ωB97X-D3(BJ) predicts that the product complex of the gas-phase ligand exchange Ir(hfac)(CO)2 + SiH3N(CH3)2 → Ir(N(CH3)2)(CO)2 + SiH3OC(CF3)(CHC(CF3)(O)) (singlet; hfac: hexafluoroacetylacetonate) has a scissile Ir–O bond distance of 3.22 Å, a MBO(Ir–O) for the bond broken during the reaction of 0.00, a scissile Si–N bond distance of 1.86 Å, a MBO(Si–N) for the bond broken during the reaction of 0.84, a r_Ir–N (bond formed during the reaction) of 2.11 Å and a MBO(Ir–N) for the bond formed during the reaction of 0.45.